Simulation summary

| formula | space group | system | functional | result |
|---|---|---|---|---|
| ordered W0.25Mo0.75Te2 | No. 44 | +2% biaxial strain in the (010) plane, other dimensions held | rev-vdW-DF2 | electron effective mass m* 0.78 m_0 |
| ordered Ge1.5Si1.5N4 | No. 174 | +3% uniaxial strain along [0001] | PET-OMat-S (machine-learned potential) | cell volume per atom 11.8 Å³ per atom |
| CoMnNiPd | No. 47 | - | PET-OMat-S (machine-learned potential) | frequency of the lowest Γ-point optical mode (negative values denote imaginary frequencies) 143.4 cm⁻¹ |
| NiPtSi2 | No. 26 | +2.4% uniaxial strain along [010] | DFT (PBEsol) | electronic DOS in a window of about ±0.2 eV centered on the Fermi energy 0.275 states/eV per atom; elastic strain energy 4.493 meV/atom; stress along the uniaxial loading direction (positive for tension) 4.290 GPa |